We ran DFT-PBEsol on Pt_i diffusion in sapphire (aluminum oxide) (path: the lowest for long-range travel, charge +2) (remark: a change of spin could lower the barrier; a rival form or path lies close; the supercell may bias an open shell's anisotropy; not checked against measurements) and found that its slope of the migration barrier with tensile biaxial strain in the (001) plane is 11 meV/%, its slope of the migration barrier with tensile strain under uniaxial stress along [100] (minimum over orientations) is -45 meV/% and its slope of the migration barrier with tensile strain under uniaxial stress along [100] (maximum over orientations) is 56 meV/%. When Co_i diffusion in hexagonal lanthana (#164) (path: the lowest for long-range travel within one plane, charge +1) is calculated with DFT-PBEsol (remark: the supercell may bias an open shell's anisotropy; not checked against measurements), the slope of the migration barrier with tensile biaxial strain in the (001) plane is -84 meV/%, the slope of the migration barrier with tensile strain under uniaxial stress along [100] (minimum over orientations) is -40 meV/% and the slope of the migration barrier with tensile strain under uniaxial stress along [100] (maximum over orientations) is 28 meV/%. We ran DFT-r2SCAN on Mo_i diffusion in wurtzite gallium(III) nitride (path: the lowest for long-range travel within one plane, charge +3) (remark: a change of spin could lower the barrier; the supercell may bias an open shell's anisotropy; not checked against measurements) and found that its slope of the migration barrier with tensile biaxial strain in the (001) plane is -9 meV/%, its slope of the migration barrier with tensile strain under uniaxial stress along [100] (minimum over orientations) is -9 meV/% and its slope of the migration barrier with tensile strain under uniaxial stress along [100] (maximum over orientations) is 0 meV/%. We ran DFT-r2SCAN on W_i diffusion in sinoite (disilicon dinitride oxide) (path: the lowest for long-range travel along one line, charge +2) (remark: a change of spin could lower the barrier; the supercell may bias an open shell's anisotropy; not checked against measurements) and found that its slope of the migration barrier with tensile biaxial strain in the (001) plane is -111 meV/% and its slope of the migration barrier with tensile strain under uniaxial stress along [100] is -17 meV/%.